{"formula": "β-Si3N4(0001) with 6.0 OH and 6.0 NH per nm², carrying the product of O-H* + MoO2Br2 → O-MoO2Br* + HBr", "case": "reaction MoO2Br* + H2 → MoHO2* + HBr, 1.50 nm² cell, gas at 10 Pa", "xc": "transition-state theory on rev-vdW-DF2//r2SCAN+rVV10", "remark": "not checked against measurements; the reference surface relaxed to a lower form; the slab has a lower form", "log10 of the net rate per site in s⁻¹, ignoring competing reactions (150 °C)": -14.5, "log10 of the net rate per site in s⁻¹, ignoring competing reactions (250 °C)": -11.4, "log10 of the net rate per site in s⁻¹, ignoring competing reactions (350 °C)": -9.2, "log10 of the net rate per site in s⁻¹, ignoring competing reactions (450 °C)": -7.6}
{"formula": "SiCl3OH* dissociation to SiCl3* + OH* on Mo3Si(110)-Si", "xc": "harmonic transition-state theory on RPBE//rev-vdW-DF2", "remark": "the barrier may be too low, as DFT didn't follow the whole path; DFT didn't follow the whole path; the reactant is unbound in this method, so this means little", "log10 of the forward rate constant in s⁻¹ (200 °C)": 5.5, "log10 of the forward rate constant in s⁻¹ (300 °C)": 6.6, "log10 of the forward rate constant in s⁻¹ (400 °C)": 7.4}
{"formula": "AlMe2Cl adsorbed on bare ZrN(100)", "case": "coverage 0.73 per nm², intact", "xc": "vdW-DF2", "remark": "the same calculation in r2SCAN+rVV10 missed its lab check; counts from the monomer, though the vapour can be largely dimers", "adsorption energy (negative if bound) [eV]": -2.02}
{"formula": "NaSi6", "sg": "Cmcm", "case": "r2SCAN structure, axes a < b < c", "xc": "r²SCAN", "mean Fermi velocity [×10⁵ m/s]": 7.44}
{"formula": "Ga-Zn-O in the amorphous phase (Ga:Zn at. ratio 2:1)", "case": "defect-free, quenched sample 2", "xc": "LAK ΔSCF on r2SCAN geometries", "remark": "such values missed their lab check; a learned potential made the glass", "change in the mean binding-energy difference O 1s less Ga 2p (relative to crystalline β-Ga2O3) [eV]": -0.14, "change in the mean binding-energy difference O 1s less Zn 2p (relative to crystalline ZnO) [eV]": -0.02}
{"formula": "am-SiO2 with 4.1 F per nm² of surface", "case": "ligand transfer F* + HCl → Cl* + HF, which hands Cl to a top Si atom (originally bonded to 3 O and 1 F), 1.45 nm² cell", "xc": "transition-state theory on HSE06-D3(BJ)//r2SCAN+rVV10", "remark": "r2SCAN+rVV10 missed its lab check on barriers; one patch of a glass that a learned potential made", "log10 of the rate of crossing the barrier in s⁻¹ (from the gas at 1 Torr, per free site, 150 °C)": -16.8, "log10 of the rate of crossing the barrier in s⁻¹ (from the gas at 1 Torr, per free site, 250 °C)": -13.0, "log10 of the rate of crossing the barrier in s⁻¹ (from the gas at 1 Torr, per free site, 350 °C)": -10.5, "log10 of the rate constant of crossing the barrier in s⁻¹ (from the adsorbed state, 150 °C)": -10.8, "log10 of the rate constant of crossing the barrier in s⁻¹ (from the adsorbed state, 250 °C)": -6.5, "log10 of the rate constant of crossing the barrier in s⁻¹ (from the adsorbed state, 350 °C)": -3.6}
{"formula": "Mg at the Mo(001)/TiN(001) coincidence interface", "case": "one solute atom per 0.79 nm², matched at 8:9 surface cells, rotated by 45°, TiN strained by -0.7% and -0.7%", "xc": "PBEsol", "remark": "the same calculation in r2SCAN missed its lab check; an idealized interface, with no sites tried inside the TiN", "Rice-Wang change in the work of separation per solute atom (negative if embrittling) (solute on the TiN fracture surface) [eV]": 1.06}
{"formula": "amorphous mixed oxide of indium, gallium and zinc in the atomic proportions 10:1:1", "case": "In atom (neighbours O at 2.15, 2.18, 2.20, 2.20, 2.28 and 2.32 Å; nearest metal In at 3.18 Å; 3.63 Å from the defect) at interstitial H (charge +1; as a hydroxyl; nearest metals In at 2.5 Å, In at 2.6 Å, In at 2.6 Å, In at 2.9 Å and In at 3.1 Å)", "xc": "HSE06 ΔSCF on r2SCAN geometries", "remark": "not checked against measurements; a learned potential made the glass; without the cell's charged background, about 0.2 eV higher per unit of positive charge", "core-level In 3d binding-energy shift (relative to its element's mean in the defect-free film) [eV]": -0.09}
{"formula": "monoclinic Ga2O3", "case": "vacancy on the oxygen sublattice (VO), on the O site with 3 Ga neighbours at a mean 1.91 Å, net spin 0 μB at charge +2 and 1 μB at charge +1, in a metastable form at charge +2", "xc": "HSE06", "remark": "one charge is never the lowest (negative U); one vibration describes it poorly; the host also self-traps holes; such values missed their lab check", "emission width at 0 K (hole capture at charge +1) [eV]": 0.48}
{"formula": "isolated system of one neutral helium atom and one neutral gallium atom", "case": "lowest electronic state found, head-on collision, by centre-of-mass energy", "xc": "scalar-relativistic PBE0", "remark": "not checked against measurements", "distance of closest approach (at 1000 eV) [Å]": 0.2272, "distance of closest approach (at 3000 eV) [Å]": 0.128}
{"formula": "InGaZnO4 (amorphous)", "case": "In atom (bonded to 5 O and 1 H; to 5 O without the defect; 2.10 Å from the defect) at interstitial H (charge -1; as H on metal; nearest metals Zn at 1.7 Å, In at 2.1 Å, Zn at 2.9 Å, Ga at 3.0 Å and In at 3.2 Å)", "xc": "r²SCAN", "remark": "such values missed their lab check, which had only other elements; a learned potential made the glass; usually not the lowest form at this charge; includes a lasting rearrangement of the glass; the sign means little, as η is near 1", "quadrupole coupling C_Q of ¹¹⁵In [MHz]": -164, "field-gradient asymmetry η": 0.99}
{"formula": "ZnO", "case": "arsenic dopant on an oxygen site (AsO), charge +1, spin 1, about C1 symmetry, nucleus: O with 4 Zn at 1.94 to 2.00 Å, 3.2 Å from the atom with the most spin", "xc": "r2SCAN on HSE06 geometries", "remark": "in a test radical the isotropic part was over 25% off the all-electron value", "isotropic ¹⁷O hyperfine coupling a [MHz]": -14.2, "axial ¹⁷O hyperfine coupling b (A∥ = a + 2b) [MHz]": -6.36}
{"formula": "NCCN* → CCN* + N* on Ir(211)", "xc": "rev-vdW-DF2", "remark": "this method missed its lab check", "activation barrier from the adsorbed reactant [eV]": 0.55}
{"formula": "addition reaction RuO4 + SiH4 → RuH(O)3(SiH3O) in the gas phase", "xc": "r2SCAN-D4//ωB97X-D3(BJ)", "remark": "not checked against measurements; a species has a lower, rearranged form", "reaction enthalpy at 298 K [kJ/mol]": 23.1}
{"formula": "clean Si(100)-p(2×2) surface with asymmetric dimers", "case": "surface Si atom (bonded to 3 Si, and to C of the adsorbate; 0.5 Å below the adsorbate-free surface's top heavy atom) beside reacted CF3COOH (split into C2F3O2 (on Si) and H (on Si)), coverage 0.85 per nm²", "xc": "r2SCAN+rVV10", "remark": "other products may be lower", "shortest bond length Si-Si [Å]": 2.29, "longest bond length Si-Si [Å]": 2.33, "bond length Si-C (to the adsorbate) [Å]": 2.02}
{"formula": "amorphous HfO2 with 6.7 OH/nm²", "case": "reaction O-H* + Hf(NMe2)4 → O-Hf(NMe2)3* + HNMe2 (Hf(NMe2)4 = tetrakis(dimethylamido)hafnium) at a full inhibitor layer of trichloro(propyl)silane (bound by Si(nPr)Cl3 + H* → SiC3H7Cl2* + HCl; 2.5 per nm²), 1.19 nm² cell, gas at 10 Pa", "xc": "transition-state theory on rev-vdW-DF2//r2SCAN+rVV10", "remark": "not checked against measurements; a higher saddle may lie on the way; a surface atom is drawn up, over an unknown barrier; an unconfirmed saddle; one patch of a glass that a learned potential made; other bonds change too; with estimated vibrations", "log10 of the reverse rate constant in s⁻¹ (250 °C)": 0.3}
{"formula": "MoN", "sg": "Pnma", "case": "dissolved Ni, rich limits set by the pure elements or spontaneous vacancies, ignoring other compounds", "xc": "PBEsol on r2SCAN geometries", "remark": "not checked against measurements; the perfect host can distort, which makes this less sure; this route is in doubt", "equilibrium activation energy of diffusion as an interstitial, from its most stable site (Mo-rich) [eV]": 5.08, "equilibrium activation energy of diffusion as an interstitial, from its most stable site (N-rich) [eV]": 6.15}
{"formula": "isolated slab with 8 metal-atom layers built from bulk P21/c Hf0.5Zr0.5O2 in the (001) orientation", "case": "Hf and Zr in alternate planes, in-plane lattice relaxed, with areas as cut, bare", "xc": "HSE06 on r2SCAN+rVV10 geometries", "remark": "not checked against measurements", "surface energy (mean of both faces) [J/m²]": 1.38, "energy relative to the bulk monoclinic (P21/c) phase [meV per cation]": 286.5, "energy of the crystal that it was cut from relative to the bulk monoclinic (P21/c) phase [meV per cation]": 0.1, "magnitude of the difference between its faces' vacuum levels [eV]": 0.18}
{"formula": "alpha-Al2O3", "sg": "No. 167", "case": "hydrogen interstitial (H_i), charge 0, spin 1/2, about S6 symmetry, nucleus: O with 4 Al at 1.86 to 1.97 Å, 4.64 Å from the atom with the most spin, mean of 6 alike", "xc": "DD-PBE0 on HSE06 geometries", "remark": "this charge is never the stable one", "isotropic ¹⁷O hyperfine coupling a [MHz]": -1.38, "axial ¹⁷O hyperfine coupling b (A∥ = a + 2b) [MHz]": -0.29, "quadrupole coupling eQVzz/h of ¹⁷O [MHz]": 2.35, "net spin on the atom (in its Voronoi cell) [electrons]": 0.001}
{"formula": "HfAl", "sg": "No. 63", "case": "jump of one host Al atom into a neighboring Al vacancy, 3.25 Å jump with fractional vector 1, 0, 0", "xc": "RPBE", "remark": "not checked against measurements", "energy barrier [eV]": 1.50}
{"formula": "reaction Me-amd* → CH3NC(CH3)NCH2* + H* on Al/Co-terminated CoAl(110)", "case": "Me-amd: N,N'-dimethylacetamidinate", "xc": "RPBE//rev-vdW-DF2", "remark": "not checked against measurements", "reaction energy (each species adsorbed separately) [eV]": 0.06}
{"formula": "In-Ga-O in the amorphous phase (In:Ga at. ratio 1:1)", "case": "O atom (bonded to 4 In; 2.88 Å from the defect) at an O vacancy holding one H (charge +1; as H on metal; the missing O was bonded to 3 In and 1 Ga; nearest metals Ga at 1.8 Å, In at 2.3 Å, In at 2.4 Å, Ga at 3.2 Å and In at 3.3 Å)", "xc": "r²SCAN", "remark": "such values missed their lab check; a learned potential made the glass", "quadrupole coupling C_Q of ¹⁷O [MHz]": 2.85, "field-gradient asymmetry η": 0.77}
{"formula": "3C-SiC", "case": "silver dopant on a silicon site (AgSi)", "xc": "r2SCAN with HSE06 band edges", "remark": "less sure for a partly filled d or f shell", "transition level above valence band (0/-1) [eV]": 1.77, "transition level below conduction band (0/-1) [eV]": 0.45}
{"formula": "gaseous AlMe3(thf)", "case": "name: trimethyl(tetrahydrofuran)aluminium", "xc": "binary-encounter-Bethe (BEB) theory on Hartree-Fock orbitals with an ωB97M-V threshold", "remark": "not checked against measurements", "total electron-impact ionization cross section at 70 eV [Å²]": 23.6, "total electron-impact ionization cross section at 100 eV [Å²]": 22.9, "total electron-impact ionization cross section at 200 eV [Å²]": 18.0, "total electron-impact ionization cross section at 500 eV [Å²]": 10.5, "total electron-impact ionization cross section at 1000 eV [Å²]": 6.35}
{"formula": "AlMe3 adsorbed on bare hexagonal La2O3(0001)", "case": "coverage 0.83 per nm², intact", "xc": "r2SCAN+rVV10", "remark": "not checked against measurements; counts from the monomer, though the vapour can be largely dimers", "adsorption energy (negative if bound) [eV]": -2.55}
{"formula": "antipolar orthorhombic (Pbca) ZrO2 doped with 12.5 cat.% Sb, charge-compensated by oxygen vacancies on 3.12% of the O sites", "case": "stress-free, one quasi-random Zr28Sb4O62 cell", "xc": "r²SCAN", "remark": "not checked against measurements", "shortest edge of the pseudocubic cell [Å]": 5.097, "middle edge of the pseudocubic cell [Å]": 5.152, "longest edge of the pseudocubic cell [Å]": 5.283}
{"formula": "cation-deficient wurtzite AlN with 2.08% of cation sites vacant to compensate O on 6.25% of anion sites", "case": "(0001) film at +1% biaxial strain, Al47N45O3 cell", "xc": "r2SCAN+rVV10", "remark": "not checked against measurements", "lattice constant a [Å]": 3.135, "lattice constant c [Å]": 4.932}
{"formula": "reaction Ni(iPr-amd)2(g) + Si2H6(g) → NiSi2(s) + 2 CH3CH(CH3)NCCH2(g) + 2 CH3CN(g) + C2H2(g) + 7 H2(g)", "case": "iPr-amd: N,N'-diisopropylacetamidinate", "xc": "rev-vdW-DF2", "remark": "this method missed its lab check, putting depositions too far uphill", "electronic reaction energy [eV]": 7.09, "reaction free energy with each gas at 1 bar (200 °C) [eV]": -1.15, "reaction free energy with each gas at 1 bar (300 °C) [eV]": -2.58, "reaction free energy with each gas at 1 bar (400 °C) [eV]": -4.01}
{"formula": "tetragonal BaTiO3", "case": "tungsten dopant on a titanium site (WTi)", "xc": "DD-RSH-CAM", "remark": "the perfect host is probably unstable at 0 K", "distance from the W atom to its nearest neighbour, O (charge +2) [Å]": 1.81, "displacement of the W atom from the lattice site (charge +2) [Å]": 0.08, "distance from the W atom to its nearest neighbour, O (charge +1) [Å]": 1.87, "displacement of the W atom from the lattice site (charge +1) [Å]": 0.15, "distance from the W atom to its nearest neighbour, O (charge 0) [Å]": 1.86, "displacement of the W atom from the lattice site (charge 0) [Å]": 0.16}
{"formula": "C2 dissociation (C2* → 2 C*) over Rh(211)", "xc": "optB88-vdW//rev-vdW-DF2", "remark": "the same calculation in rev-vdW-DF2 missed its lab check", "activation barrier from the adsorbed reactant [eV]": 1.48}
{"formula": "bcc Mo(110) / 7.1 F atoms per nm² / bcc W(110) junction", "case": "listed from the bottom up, strained by up to 0.3%, close-packed rows parallel", "xc": "PBEsol + Landauer transport", "remark": "the same calculation in r2SCAN missed its lab check on sharp joins of pure metals; an idealized interface", "specific resistance [fΩ m²]": 1.14, "mean electron reflection probability (incident from the lower Mo) [%]": 60.5, "mean electron reflection probability (incident from the upper W) [%]": 47.1, "Landauer conductance per area [×10¹⁵ S/m²]": 0.4699}
{"formula": "interstitial H in amorphous In-Ga-Zn oxide (In:Ga:Zn = 1:1:2)", "xc": "r²SCAN", "remark": "a learned potential made the glass; not checked against measurements; leaves out levels buried in the valence band; some of its traps are shallow in r2SCAN, and may ionise in a larger cell", "standard deviation over sites of the filled Kohn-Sham defect level (charge -1, as a hydroxyl beside two trapped electrons) [eV]": 0.31}